Compound, Symmetry, Case, Functional, Result, measured
Sc2MgO, "R-3m, no. 166", -, r²SCAN+rVV10, shear modulus 42 GPa; Young's modulus 108 GPa, -
Sr4PdCu3, "Pmm2, no. 25", -, r2SCAN meta-GGA, formation energy -0.2 eV per atom, -
Sc5SiSe5, "C2/m, no. 12", -, r2SCAN meta-GGA, formation energy -1.8 eV per atom, -
ZrZn2Sn(001) surface, "P4/mmm, no. 123", -, r2SCAN meta-GGA, surface energy 1.2 J/m², -
LaGeS3, P21/c, -, r²SCAN+rVV10, hole mass in the lightest direction 0.76 mₑ; hole mass in the heaviest direction 1.82 mₑ; distance from the holes' edge to the other spin's 0.00 eV; holes' distance to the next band at their edge 0.56 eV, -
Y3CBi, "Pm-3m, no. 221", -, r2SCAN meta-GGA, volume 24 Å³ per atom, -
PtS2, "R-3m, no. 166", -, HSE06+D3, computed band gap 1.4 eV, PtS2 (P-3m1): band gap = 0.95 eV (layer-type structure)
HfTeO5, "Cc, no. 9", -, G0W0 with spin-orbit coupling, computed band gap 3.6 eV, -
K3Au3Sb2, "R-3m, no. 166", -, r²SCAN+rVV10, shear modulus 12 GPa; Young's modulus 31 GPa, -
KAgHfTe3, "P21/m, no. 11", -, r²SCAN+rVV10, density 6.47 g/cm³; energy above competing phases -39 meV/atom; cohesive energy 3.95 eV/atom, -
Ti2In2N, "R-3m, no. 166", -, the RPA on formation and cohesion (on r²SCAN's orbitals), cohesive energy by the RPA 4.62 eV per atom, -
YRuO4, Pc, (010) surface, r2SCAN meta-GGA, surface energy 1.2 J/m², -
Zr6AlTe2, "P-62m, no. 189", -, r2SCAN meta-GGA, formation energy -0.6 eV per atom, -
Zn6VO4(PO4)3, "P1, no. 1", -, HSE06 hybrid DFT, formation energy -2.1 eV per atom, -
LaYO2(O2), Cm, -, r²SCAN+rVV10, bulk modulus 145 GPa, -
ZrTi2Ge, P42/n, (121) surface, r²SCAN+rVV10, surface energy 2.1 J/m², -